r2SCAN gives NaBa4B3N6 (Im-3m) a shear modulus G of 32 GPa and an E-modulus of 83 GPa. r2SCAN gives Li₈PtO₆ (R-3) a shear modulus G of 68 GPa and an E-modulus of 168 GPa. r2SCAN gives CaNi₂Ge₂ (I4/mmm) a shear modulus G of 45 GPa and an E-modulus of 117 GPa. r2SCAN gives Fe₆Ga₂B (P-62m) a shear modulus G of 78 GPa and an E-modulus of 202 GPa. r²SCAN+U gives Sr₂Ru₃O₈ (C2/m) a shear modulus G of 29 GPa and an E-modulus of 80 GPa. r²SCAN+rVV10 gives defect chalcopyrite mercury indium selenide a shear modulus G of 16 GPa and an E-modulus of 41 GPa. r²SCAN+U+rVV10 gives ScCrO3 (Pnma) a shear modulus G of 109 GPa and an E-modulus of 280 GPa. r2SCAN gives Ti₃Ni₃Zn₂Ga (Amm2) a shear modulus G of 71 GPa and an E-modulus of 184 GPa. r2SCAN gives α-alumina a shear modulus G of 164.9 GPa and an E-modulus of 407 GPa. Measurements on it find a shear modulus of 163 GPa (corundum, polycrystal, 298 K) and a Young's modulus of 400 GPa (corundum, ceramic, sintered). r2SCAN predicts that cubic perovskite KPaO₃ has a shear modulus G of 68 GPa and an E-modulus of 176 GPa. r2SCAN gives SrSi₆N₈ (Imm2) a shear modulus G of 109 GPa and an E-modulus of 268 GPa. r2SCAN predicts that ordered MgSe₀.₇₅S₀.₂₅ (R3m) has a shear modulus G of 18 GPa and an E-modulus of 50 GPa. r²SCAN+U predicts that Ba4FeNbO8 (Cmmm) has a shear modulus G of 53 GPa and an E-modulus of 136 GPa. r2SCAN predicts that Mg₃(BO₃)(OH)₂F (Pm) has a shear modulus G of 65 GPa and an E-modulus of 165 GPa. r2SCAN predicts that Th₃Co₂Tl₂ (Cmmm) has a shear modulus G of 30 GPa and an E-modulus of 81 GPa. r²SCAN+U predicts that Fe7(AsO4)6 (P-1) has a shear modulus G of 47 GPa and an E-modulus of 122 GPa. r2SCAN predicts that BaPtH₆ (R-3m) has a shear modulus G of 10 GPa and an E-modulus of 28 GPa. r2SCAN gives cubic SrMn₇O₁₂ a shear modulus G of 91 GPa and an E-modulus of 238 GPa. r2SCAN gives MnFeGa (P63/mmc) a shear modulus G of 80 GPa and an E-modulus of 204 GPa. r²SCAN+U predicts that Mn₄OF₆ (P4₂/nmc) has a shear modulus G of 40 GPa and an E-modulus of 108 GPa. r2SCAN gives Ca₄Hf₄O₁₁ (Pm) a shear modulus G of 90 GPa and an E-modulus of 225 GPa. r2SCAN gives V₁₃Rh₃ (Pm-3m) a shear modulus G of 83 GPa and an E-modulus of 223 GPa. r2SCAN predicts that CaCd2P2 (P-3m1) has a shear modulus G of 38 GPa and an E-modulus of 95 GPa. r2SCAN predicts that ZnGa2SiAs4 (I-42m) has a shear modulus G of 48 GPa and an E-modulus of 119 GPa. r2SCAN predicts that ZnAl₂Se₂S₂ (Imma) has a shear modulus G of 44 GPa and an E-modulus of 113 GPa. r2SCAN gives Li₂CuAl (F-43m) a shear modulus G of 37 GPa and an E-modulus of 91 GPa. r2SCAN gives BaSrY4O8 (Pmc21) a shear modulus G of 66 GPa and an E-modulus of 167 GPa. r2SCAN gives CuAu-I-type GaSb₀.₅As₀.₅ a shear modulus G of 39.8 GPa and an E-modulus of 98 GPa. r2SCAN gives calcium metavanadate (C2/m) a shear modulus G of 43 GPa and an E-modulus of 104 GPa. r2SCAN gives LaFe₄Sb₁₂ (Im-3) a shear modulus G of 63 GPa and an E-modulus of 146 GPa. In the lab, it shows a shear modulus of 57 GPa (skutterudite, 298 K, 99% dense) and a Young's modulus of 141 GPa (skutterudite, 298 K, 99% dense). r2SCAN predicts that Ag₃Ni₃TeO₈ (C2/m) has a shear modulus G of 28 GPa and an E-modulus of 77 GPa. r²SCAN+rVV10 predicts that Sr(OH)2 (Pnma) has a shear modulus G of 24 GPa and an E-modulus of 62 GPa.